| Formula | Symmetry | Case | Theory | Remark | Result |
|---|---|---|---|---|---|
| Ba$_2$TiS$_4$ | P2$_1$/m | $\mathrm{Ba_{i}}$ defect | HSE06 | further charges may be stable | transition level ε(+2/+1) measured from the VBM 2.54 eV; transition level ε(+2/+1) measured down from the CBM 0.76 eV |
| celestine (SrSO4) | Pnma | Li on Sr's site | DD-RSH-CAM | further charges may be stable | acceptor ionization energy (0/−1) 2.26 eV; transition level ε(0/−1) measured down from the CBM 8.42 eV |
| P$_2$N$_6$H$_{10}$S | P2$_1$/c | $\mathrm{H_{i}}$ defect | HSE06 | - | transition level ε(+1/−1) measured from the VBM 3.23 eV; transition level ε(+1/−1) measured down from the CBM 2.42 eV |
| CsErZnSe$_3$ | Cmcm | $\mathrm{V_{Se}}$ defect, 8f site at (0, 0.38, 0.56) | DD-RSH-CAM | further charges may be stable; 4f levels left out | transition level ε(+2/+1) measured from the VBM 1.69 eV; transition level ε(+2/+1) measured down from the CBM 1.96 eV; transition level ε(+1/0) measured from the VBM 1.82 eV; donor ionization energy (+1/0) 1.83 eV |
| 4H-SiC | - | $\mathrm{H_{i}}$–$\mathrm{P_{C}}$ pair | r²SCAN | - | transition level ε(+2/0) measured from the VBM 0.73 eV |
| Cu2ZnSiTeS3 | Cm | Al on Zn's site | HSE06 | further charges may be stable | transition level ε(+1/−1) measured from the VBM 1.52 eV; transition level ε(+1/−1) measured down from the CBM 0.33 eV |
| Cd$_4$ZnS$_5$ | R3m | $\mathrm{Al_{Zn}}$ defect | r2SCAN with HSE06 band edges | - | transition level ε(+1/0) measured from the VBM 2.17 eV; donor ionization energy (+1/0) 0.03 eV |
| monoclinic Sr$_2$ScSbO$_6$ | - | $\mathrm{V_{Sb}}$ defect | r2SCAN with HSE06 band edges | further charges may be stable | transition level ε(+3/−1) measured from the VBM 1.79 eV; transition level ε(+3/−1) measured down from the CBM 3.92 eV; transition level ε(−1/−4) measured from the VBM 2.15 eV; transition level ε(−1/−4) measured down from the CBM 3.56 eV; transition level ε(−4/−5) measured from the VBM 2.34 eV; transition level ε(−4/−5) measured down from the CBM 3.37 eV |
| monoclinic As$_2$Se$_3$ | - | $\mathrm{Co_{i}}$ defect | DD-RSH-CAM | - | transition level ε(+2/+1) measured from the VBM 0.34 eV; transition level ε(+2/+1) measured down from the CBM 1.91 eV; transition level ε(+1/0) measured from the VBM 1.88 eV; donor ionization energy (+1/0) 0.37 eV |
| BiRuSe | P2$_1$/c | $\mathrm{V_{Bi}}$ defect | DD-RSH-CAM | further charges may be stable | acceptor ionization energy (0/−1) 0.28 eV; transition level ε(0/−1) measured down from the CBM 0.55 eV |
| o-HfO$_2$ | Pca2$_1$ | $\mathrm{V_{Hf}}$–$\mathrm{Zr_{Hf}}$ pair | HSE06 | Zr_Hf–v_Hf(-4) may not be converged; Zr_Hf–v_Hf can rearrange into a lower defect | transition level ε(−2/−4) measured from the VBM 2.00 eV; transition level ε(−2/−4) measured down from the CBM 4.08 eV |
| Mg$_2$ZnO$_3$ | Cmc2$_1$ | $\mathrm{Ce_{Zn}}$ defect | r2SCAN with HSE06 band edges | further charges may be stable | transition level ε(+2/+1) measured from the VBM 2.15 eV; transition level ε(+2/+1) measured down from the CBM 2.15 eV |
| BaZnAsF | P4/nmm | As vacancy | r2SCAN with HSE06 band edges | - | transition level ε(+1/0) measured from the VBM 0.97 eV; donor ionization energy (+1/0) 0.03 eV |
| Cu2O | Pn-3m | Mg on Cu's site | HSE06 | the host may rearrange around Mg_Cu(-1) | acceptor ionization energy (0/−1) 1.83 eV; transition level ε(0/−1) measured down from the CBM 0.20 eV |
| MgHg$_2$S$_3$ | Imm2 | $\mathrm{Hg_{Mg}}$ defect | DD-RSH-CAM | further charges may be stable | transition level ε(+2/0) measured from the VBM 0.40 eV; transition level ε(+2/0) measured down from the CBM 1.56 eV |
| zinc-blende GaP | F-43m | Ga on P's site | r2SCAN with HSE06 band edges | - | transition level ε(+2/+1) measured from the VBM 0.06 eV; transition level ε(+2/+1) measured down from the CBM 2.21 eV; transition level ε(+1/0) measured from the VBM 0.46 eV; donor ionization energy (+1/0) 1.81 eV; acceptor ionization energy (0/−1) 0.86 eV; transition level ε(0/−1) measured down from the CBM 1.41 eV |
| AgCd$_2$InSe$_4$ | I$\bar{4}$2m | $\mathrm{V_{Cd}}$ defect | HSE06 | further charges may be stable | transition level ε(−1/−2) measured from the VBM 0.53 eV; transition level ε(−1/−2) measured down from the CBM 0.67 eV |
| BaCaMgSbP | Cmc2$_1$ | $\mathrm{La_{Ca}}$ defect | r2SCAN+rVV10 with HSE06 band edges | - | transition level ε(+1/0) measured from the VBM 1.28 eV; donor ionization energy (+1/0) 0.02 eV |
| NaLi3SiO4 | I41/a | N on O's site, site 16f at 0.05 0.42 0.7 | r2SCAN with HSE06 band edges | - | transition level ε(+1/0) measured from the VBM 1.50 eV; donor ionization energy (+1/0) 4.97 eV; acceptor ionization energy (0/−1) 3.16 eV; transition level ε(0/−1) measured down from the CBM 3.31 eV |
| β-Ga2O3 | C2/m | C on O's site next to S on O's site | HSE06 | C_O–S_O(+6) may not be converged; C_O–S_O(+4) may not be converged; the host may rearrange around C_O–S_O(+4); the host may rearrange around C_O–S_O(+6) | transition level ε(+6/+4) measured from the VBM 1.40 eV; transition level ε(+6/+4) measured down from the CBM 2.78 eV |
| KSnPS4 | P21/c | N on S's site, site 4e at 0.13 0.08 0.93 | r2SCAN with HSE06 band edges | - | acceptor ionization energy (0/−1) 0.84 eV; transition level ε(0/−1) measured down from the CBM 1.72 eV |
| Ba2CaUO6 | C2/m | V on U's site | r2SCAN with HSE06 band edges | - | transition level ε(+2/+1) measured from the VBM 0.80 eV; transition level ε(+2/+1) measured down from the CBM 3.32 eV; transition level ε(+1/−1) measured from the VBM 1.40 eV; transition level ε(+1/−1) measured down from the CBM 2.71 eV |
| Cu2InGaO4 | P-3m1 | Sn on In's site | HSE06 | - | transition level ε(+1/0) measured from the VBM 1.79 eV; donor ionization energy (+1/0) 0.07 eV |
| 2H-MoS$_2$ | - | $\mathrm{La_{Mo}}$ defect | DD-RSH-CAM | further charges may be stable | acceptor ionization energy (0/−1) 0.38 eV; transition level ε(0/−1) measured down from the CBM 1.09 eV; transition level ε(−1/−2) measured from the VBM 0.73 eV; transition level ε(−1/−2) measured down from the CBM 0.74 eV |
| Al$_5$As$_3$S$_3$ | Pmm2 | $\mathrm{C_{As}}$ defect, direct coordinates 0.5 0 0.26, Wyckoff symbol 1c | HSE06 | - | acceptor ionization energy (0/−1) 0.08 eV; transition level ε(0/−1) measured down from the CBM 2.23 eV |
| TiGe$_2$O$_6$ | C2/c | $\mathrm{Ti_{i}}$ defect | HSE06 | - | transition level ε(+4/+3) measured from the VBM 1.77 eV; transition level ε(+4/+3) measured down from the CBM 3.36 eV; transition level ε(+3/+2) measured from the VBM 3.87 eV; transition level ε(+3/+2) measured down from the CBM 1.26 eV |
| CdZn$_3$S$_4$ | P$\bar{4}$3m | $\mathrm{Al_{Zn}}$ defect | HSE06 | - | transition level ε(+1/0) measured from the VBM 2.91 eV; donor ionization energy (+1/0) 0.03 eV |
| Sc2Se2S | C2/m | Se vacancy | r2SCAN with HSE06 band edges | further charges may be stable | transition level ε(+2/+1) measured from the VBM 1.48 eV; transition level ε(+2/+1) measured down from the CBM 0.05 eV; transition level ε(+1/0) measured from the VBM 1.52 eV; donor ionization energy (+1/0) 0.01 eV |
| MgCdTe$_2$ | P3m1 | $\mathrm{Cd_{Te}}$ defect, at (0, 0, 0.63), Wyckoff 1a | DD-RSH-CAM | - | transition level ε(+2/+1) measured from the VBM 1.64 eV; transition level ε(+2/+1) measured down from the CBM 1.15 eV; transition level ε(+1/0) measured from the VBM 1.65 eV; donor ionization energy (+1/0) 1.14 eV; acceptor ionization energy (0/−1) 2.53 eV; transition level ε(0/−1) measured down from the CBM 0.26 eV |
| Li$_6$NBr$_3$ | Ibca | $\mathrm{H_{i}}$ defect | r2SCAN with HSE06 band edges | - | transition level ε(+1/−1) measured from the VBM 2.52 eV; transition level ε(+1/−1) measured down from the CBM 0.97 eV |
| cubic double perovskite Ba$_2$MgWO$_6$ | - | $\mathrm{Nb_{W}}$ defect | HSE06 | further charges may be stable | transition level ε(+1/0) measured from the VBM 0.52 eV; donor ionization energy (+1/0) 3.80 eV; acceptor ionization energy (0/−1) 0.68 eV; transition level ε(0/−1) measured down from the CBM 3.64 eV |
| trigonal Se | P3$_1$21 | $\mathrm{P_{Se}}$ defect | HSE06 | - | acceptor ionization energy (0/−1) 0.78 eV; transition level ε(0/−1) measured down from the CBM 0.79 eV |